According to r2SCAN+rVV10, P63/mmc TaS2(0001) on P63/mmc Hf3Al3C5(0001) has a work of interfacial separation of 3.15 J/m2, a shortest interatomic distance across the interface of 2.30 Å and a junction contact potential of 2.87 eV.
At the r2SCAN+rVV10 level, TaO2 (101) (P42/mnm)/Si (111) (Fd-3m) shows a shortest interatomic distance across the interface of 1.71 Å and an interface dipole potential of -1.57 eV.
According to r2SCAN+rVV10, ScB2 (11-20) (P6/mmm)/Cu2ZnSnS4 (100) (I-4) (remark: this method failed a lab check: work of separation) has a work of interfacial separation of 2.17 J/m2.
According to r2SCAN+rVV10, W (110) (Im-3m)/Ba2ZnN2 (110) (I4/mmm) has a shortest interatomic distance across the interface of 1.88 Å and an interface dipole potential of 2.93 eV.
At the r2SCAN+rVV10 level, TiSi2 (010) (Fddd)/Si2N2O (010) (Cmc21) shows a shortest interatomic distance across the interface of 1.81 Å and an interface dipole potential of -0.607 eV.
According to r2SCAN+rVV10 with HSE06 band edges, the MoSeTe/PtSeS vdW heterojunction has a conduction band lineup (MoSeTe measured from PtSeS) of 1.00 eV.
At the r2SCAN+rVV10 with HSE06 band edges level, the ZrNI/GaS vdW heterojunction shows a conduction band lineup (ZrNI measured from GaS) of -0.688 eV.
According to HSE06 + spin-orbit coupling, the InAs1−xSbx (x = 0.0625)/InxAl1−xAs (x = 0.8125) heterojunction, coherently strained to (001)-oriented AlSb has a conduction band lineup (In0.8125Al0.1875As measured from InAs0.9375Sb0.0625) of 0.226 eV, a valence band lineup (InAs0.9375Sb0.0625 measured from In0.8125Al0.1875As) of 0.0804 eV, a calculated band gap of InAs0.9375Sb0.0625 of 0.137 eV and a calculated band gap of In0.8125Al0.1875As of 0.443 eV.
According to DFT (r2SCAN), aluminate sodalite Cd4Al6O12Te has a mass per unit volume of 4.27 g cm⁻³, a decomposition energy (negative if stable) of -15 meV atom⁻¹ and an E_coh per atom of 5.25 eV atom⁻¹.
At the HSE06 + spin-orbit coupling level, the AlAs1−xSbx (x = 0.1875)/AlAs1−xSbx (x = 0.5) heterojunction, coherently strained to (001)-oriented InP shows a conduction band lineup (AlAs0.5Sb0.5 measured from AlAs0.8125Sb0.1875) of 0.270 eV, a valence band lineup (AlAs0.8125Sb0.1875 measured from AlAs0.5Sb0.5) of -0.195 eV, a calculated band gap of AlAs0.8125Sb0.1875 of 1.49 eV and a calculated band gap of AlAs0.5Sb0.5 of 1.57 eV.
According to r2SCAN+rVV10 with HSE06 band edges, Si2CN4 (100) (Aea2) with a W (100) (Im-3m) overlayer (remark: this method failed a lab check: a barrier's change between two metals on one substrate) has an n-SBH of 2.84 eV and a p-SBH of 2.93 eV.
At the r2SCAN+rVV10 with HSE06 band edges level, Pnma Sb2S3(100) on P4/nmm SnO(001) shows a valence band lineup (Sb2S3 measured from SnO) of -1.21 eV and a conduction band lineup (Sb2S3 measured from SnO) of 0.329 eV.
At the r2SCAN+rVV10 level, MnAs (10-10) (P63/mmc)/BP (110) (F-43m) shows a shortest interatomic distance across the interface of 2.09 Å and an interface dipole potential of -0.497 eV.
At the r2SCAN+rVV10 with HSE06 band edges level, SrTiO3 (110) (Pm-3m) on a KHgF3 (110) (Pm-3m) substrate shows a valence band lineup (SrTiO3 measured from KHgF3) of 0.293 eV and a conduction band lineup (SrTiO3 measured from KHgF3) of 1.46 eV.
According to r2SCAN+rVV10, Zr (0001) (P63/mmc)/WSi2 (101) (I4/mmm) has a work of interfacial separation of 4.22 J/m2, a shortest interatomic distance across the interface of 2.64 Å and a junction contact potential of -0.789 eV.
At the r2SCAN+rVV10 level, La2Zr2O7 (110) (Fd-3m)/CsAuCl3 (112) (I4/mmm) shows a work of interfacial separation of 0.247 J/m2, a shortest interatomic distance across the interface of 2.77 Å and an interface dipole potential of -0.259 eV.
At the r2SCAN+rVV10 level, BaSiO3 (001) (P212121)/WSe2 (0001) (P63/mmc) shows a work of interfacial separation of 0.324 J/m2, a shortest interatomic distance across the interface of 3.14 Å and an interface dipole potential of -0.185 eV.
At the r2SCAN+rVV10 with HSE06 band edges level, Zn2SnO4 (011) (Imma) [spinel (111)] on a MoTe2 (0001) (P63/mmc) substrate, lattice match 2 shows a valence band lineup (Zn2SnO4 measured from MoTe2) of -2.59 eV and a conduction band lineup (Zn2SnO4 measured from MoTe2) of -0.987 eV.
At the HSE06 + spin-orbit coupling level, the GaN/AlN heterojunction, coherently strained to (0001)-oriented Al0.75Ga0.25N (remark: this method failed a lab check: barrier for holes) shows a valence band lineup (GaN measured from AlN) of 0.791 eV. When the interface of AlN with GaN (wurtzite) is measured, the valence band offset is 0.6 eV (GaN's edge is the higher, nanostructure, nonpolar, nanorod heterostructure, photoelectron spectroscopy).
According to DFT (r2SCAN), a NbB2/InAlAs2 (001) Schottky junction has an interfacial energy of 1.49 J/m2.
At the r2SCAN+rVV10 with HSE06 band edges level, the LaOCl/BiOI vdW heterojunction (remark: this method failed a lab check: barrier for holes) shows a valence band lineup (BiOI measured from LaOCl) of 1.26 eV.
According to r2SCAN+rVV10 with HSE06 band edges, Pnma BaSi2O5(100) on P-3m1 CaI2(0001) has a valence band lineup (BaSi2O5 measured from CaI2) of 0.600 eV and a conduction band lineup (BaSi2O5 measured from CaI2) of 3.00 eV.
At the r2SCAN+rVV10 with HSE06 band edges level, CdP2 (010) (Pna21) on an Al2O3 (01-12) (R-3c) substrate, lattice match 2 shows a valence band lineup (CdP2 measured from Al2O3) of 3.80 eV and a conduction band lineup (CdP2 measured from Al2O3) of -2.28 eV.
At the r2SCAN+rVV10 level, Na (110) (Im-3m)/Zr5Te6 (10-11) (P-3m1) shows a work of interfacial separation of 0.806 J/m2, a shortest interatomic distance across the interface of 3.00 Å and a junction contact potential of -1.12 eV.
At the r2SCAN+rVV10 with HSE06 band edges level, P63mc InN(11-20) on Fm-3m SrF2(110), fit 3 shows a valence band lineup (InN measured from SrF2) of 4.19 eV and a conduction band lineup (InN measured from SrF2) of -4.20 eV.
According to r2SCAN+rVV10, P63/mmc CrSb(10-10) on Pm-3m TlBr(100) has a shortest interatomic distance across the interface of 3.06 Å and an interface dipole potential of 0.912 eV.
At the r2SCAN+rVV10 level, NbP (103) (I41md)/RbF (100) (Fm-3m) shows a shortest interatomic distance across the interface of 2.05 Å and an interface dipole potential of 2.46 eV.
According to r2SCAN+rVV10, monolayer GaS on Ru(0001) has a rigid work of separation of 1.29 J/m2, an out-of-plane spacing between the 2D layer and the electrode of 2.24 Å, a WF of the contact of 5.15 eV and a ΔE_vac on adding the sheet of -0.695 eV.
At the r2SCAN+rVV10 level, C (0001) (P63/mmc)/Cu (111) (Fm-3m), lattice match 2 shows a work of interfacial separation of 0.459 J/m2, a shortest interatomic distance across the interface of 3.18 Å and a junction contact potential of -0.384 eV.
According to r2SCAN+rVV10, P6/mmm SrPd5(0001) on F-43m SiGe(110) has a shortest interatomic distance across the interface of 2.25 Å and an interface dipole potential of -0.00914 eV.
At the r2SCAN+rVV10 level, AlP (110) (F-43m)/Ba2OTe (001) (P4/nmm) shows a work of interfacial separation of 0.373 J/m2, a shortest interatomic distance across the interface of 2.70 Å and an interface dipole potential of 1.05 eV.
According to r2SCAN+rVV10 with HSE06 band edges, R3m GeTe(11-20) on I4/mmm Rb2HgO2(001) has a valence band lineup (GeTe measured from Rb2HgO2) of 0.285 eV and a conduction band lineup (GeTe measured from Rb2HgO2) of -2.40 eV.